Simulation summary

InTaO4 (C2/m, monoclinic), -0.75% uniaxial strain along [010] by r2SCAN -> lowest zone-centre optic mode frequency (negative when imaginary) 72.22 cm^-1, average high-frequency dielectric constant 3.920, mean long-wavelength refractive index 1.980
Sc2ZrIn (P4/mmm, tetragonal), +2% biaxial strain in the (001) plane, other dimensions held by mBEEF -> density of states within about 0.2 eV of the Fermi energy 0.892 states/eV per atom, mean magnitude of the group velocity on the Fermi surface 3.179 10⁵ m/s, E_strain 6.347 meV/atom, mean in-plane stress (negative in compression) 2.618 GPa
ZrTi2CuO (I4/mcm, tetragonal) by SevenNet-l3i5 (machine-learned potential) -> formation energy -1.18 eV per atom
1T-MnO2 (P-3m1) by HSE06 -> calculated E_gap 3.41 eV [lab value: MnO2 (β, P42/mnm): band gap 0.26 eV]
CaLa2VO6 (R-3, rhombohedral) by LC-ωPBE -> maximum atom-resolved spin moment 0.926 Bohr magnetons
Ni3SnN (Pm-3m), +3% biaxial strain in the (111) plane by HSE06 -> atomic volume 11.7 Å³/atom
Al8Cu3Ir (P422) by PET-OMAD-S (machine-learned potential) -> Debye characteristic temperature from elastic data 286.1 K
Ra2ZnSeO6 (Fm-3m, cubic) by HSE06 (remark: without LO-TO splitting) -> maximum zone-center phonon frequency (no LO-TO splitting) 649 cm^-1
AcF2I (P-3m1, trigonal), -2.4% uniaxial strain along [1-100], other dimensions held by rVV10 -> lowest zone-centre optic mode frequency (negative when imaginary) 35.50 cm^-1
Hf2Ge2SeS (P4mm, tetragonal) by HSE06 -> calculated E_gap 0.00 eV
MgZn5TeSSe4 (Cm, monoclinic) by r2SCAN+D3(BJ) -> average high-frequency dielectric constant 6.053, mean long-wavelength refractive index 2.460
TaCoGe (P6_3mc, hexagonal) by PBEsol (remark: without LO-TO splitting) -> maximum zone-center phonon frequency (no LO-TO splitting) 287 cm^-1
K2PdO3 (C2/m) by r2SCAN+D3(BJ)-ATM -> lowest zone-centre optic mode frequency (negative when imaginary) 56.47 cm^-1
ottemannite Sn2S3 (Pnma), -1.5% biaxial strain in the (001) plane by rVV10 -> E_strain 2.185 meV/atom, mean in-plane stress (negative in compression) -0.968 GPa
Zn2SnSiSbAs3 (P1) by HSE06 -> atomic volume 25.0 Å³/atom
WPt5 (P-62m), at 3 GPa by OFR2 -> atomic volume 15.0 Å³/atom
Co4HfNbSi4 (Cmmm, orthorhombic) by HSE12s -> density of states within about 0.2 eV of the Fermi energy 0.298 states/eV per atom
WC-type NbN by SevenNet-l3i5 (machine-learned potential) (remark: without LO-TO splitting) -> maximum zone-center phonon frequency (no LO-TO splitting) 540 cm^-1
layered antiperovskite Li7O2Br3 (I4/mmm) by HSE06 -> calculated E_gap 6.04 eV
RbHS (I4mm, tetragonal), on the lattice of CsHS by r2SCAN -> average nearest-neighbour interatomic distance 1.969 Å, mean bond length between the Rb site and its 10 nearest neighbours 3.567 Å
HfSn2O6 (R-3), at 2 GPa by HSE06+D3(BJ) (remark: without LO-TO splitting) -> maximum zone-center phonon frequency (no LO-TO splitting) 644 cm^-1
Ag2GaBO4 (I-4), -0.75% biaxial strain in the (001) plane by HSE06 -> atomic volume 11.3 Å³/atom
Cs2BaCl4 (I4/mmm, tetragonal) by HLE16 -> average high-frequency dielectric constant 1.996, mean long-wavelength refractive index 1.413, double refraction (n_e − n_o) 0.025
RbHgBiF6 (P312) by mBEEF -> formation energy -2.29 eV per atom
HfNb2Ti3N6 (P312, trigonal) by r2SCAN -> density of states within about 0.4 eV of the Fermi energy 0.530 states/eV per atom
Li5Cu3 (P4/mmm), on the lattice of Au5Cu3 by PBEsol -> density of states within about 0.2 eV of the Fermi energy 0.339 states/eV per atom
ordered LaP0.75Sb0.25 (Cmmm, orthorhombic) by PBEsol (remark: without LO-TO splitting) -> maximum zone-center phonon frequency (no LO-TO splitting) 251 cm^-1
MgV2O6 (C2/m, monoclinic), -3.6% uniaxial strain along [100], other dimensions held by PBEsol+DMFT -> maximum long-time d-shell magnetic moment in the paramagnetic phase 0.000 Bohr magnetons, maximum short-time (τ = 0) d-shell moment 1.464 Bohr magnetons
Hg2Zn2SeS3 (C2, monoclinic) by PET-OMAD-S (machine-learned potential) -> formation energy -0.48 eV per atom
orthorhombic PtSi, +3% biaxial strain in the (100) plane by HISS -> calculated E_gap 0.00 eV [lab value: unstrained PtSi (B31, Pnma): band gap 0 eV (a metal, no gap)]
WMo3Te8 (Imm2), -1.5% biaxial strain in the (010) plane by GW (G0W0@r2SCAN) -> calculated E_g^dir 1.200 eV
KNaCu2Te2 (P-3m1, trigonal) by PBEsol (remark: doubtful) -> average high-frequency dielectric constant 9.056, direction-averaged lattice contribution to the thermal conductivity at 300 K 2.327 W/mK, κ_lat ⊥ c at 300 K 3.170 W/mK, c-axis κ_lat at 300 K 0.642 W/mK, isotropic average of the lattice thermal conductivity tensor at 300 K in the absence of isotopic disorder 2.351 W/mK, mean long-wavelength refractive index 3.009